[DFT (PBEsol)] Mg2O4Si (space group P-3m1, No. 164), +2% isotropic strain within the (0001) plane: lowest zone-center optical phonon frequency (negative if imaginary) = 152.4 cm^-1, mean high-frequency relative permittivity = 2.885, orientationally averaged refractive index in the long-wavelength limit = 1.698, Δn (ne − no) = 0.018; vs lab value: unstrained Mg2O4Si (forsterite, Pnma): size of the birefringence 0.035 (at 589 nm); unstrained Mg2O4Si (olivine): refractive index 1.651 (at 589 nm, mean index)
[r2SCAN meta-GGA] GeC (space group P-6m2), -1% biaxial strain in the (0001) plane: lowest zone-center optical phonon frequency (negative if imaginary) = 100.1 cm^-1